Computed values

## β-SiC, Ni_Si, defect charge of +2
DFT-r2SCAN results
on-site force constant of Ni (in any direction): 16.8 eV/Å²

## c-BAs, Ni_B, defect charge -1, spin magnetic moment 2 μ_B
DFT-HSE06 results
remark: from a small supercell, whose images affect the defect strongly; rough, as an atom is too loosely held to be harmonic
on-site force constant of Ni (softest direction): 13.5 eV/Å²
on-site force constant of Ni (intermediate direction): 13.5 eV/Å²
on-site force constant of Ni (stiffest direction): 19.9 eV/Å²

## cubic BN, Ni_i, defect charge +2, spin magnetic moment 2 μ_B
DFT-PBEsol results
remark: rough, as a distortion around the defect is nearly unstable
on-site force constant of Ni (in any direction): 40.8 eV/Å²

## cassiterite (SnO2), Ni_Sn, charge state q = 0
DFT-HSE06 results
on-site force constant of Ni (softest direction): 23.2 eV/Å²
on-site force constant of Ni (intermediate direction): 26.7 eV/Å²
on-site force constant of Ni (stiffest direction): 32.0 eV/Å²

## β-Ga2O3, Ni_Ga, octahedral Ga site, charge -1, 2 unpaired electrons
DFT-PBEsol results
on-site force constant of Ni (softest direction): 10.7 eV/Å²
on-site force constant of Ni (intermediate direction): 14.9 eV/Å²
on-site force constant of Ni (stiffest direction): 15.6 eV/Å²

## AlN, Ni_i, defect charge +2, spin magnetic moment 2 μ_B
DFT-HSE06 results
on-site force constant of Ni (softest direction): 14.1 eV/Å²
on-site force constant of Ni (intermediate direction): 21.5 eV/Å²
on-site force constant of Ni (stiffest direction): 21.5 eV/Å²

## MgO, Ni_Mg, defect charge of +2
DFT-HSE06 results
on-site force constant of Ni (in any direction): 32.5 eV/Å²

## α-Al2O3 (space group R-3c), Ni_Al, defect charge of +1
DFT-HSE06 results
on-site force constant of Ni (softest direction): 36.9 eV/Å²
on-site force constant of Ni (intermediate direction): 38.5 eV/Å²
on-site force constant of Ni (stiffest direction): 38.5 eV/Å²